DFT results

an O dangling bond (backed by two Al) with Cl in place of the O near the interface of amorphous Al2O3 on monolayer MoS2 (a-Al₂O₃ side of interface 2, d = 2.0 Å) was studied in HISS (remark: one site in one model; shallow levels aren't counted), where its most stable charge state from VBM to CBM of ML MoS₂ equals 0.00 e.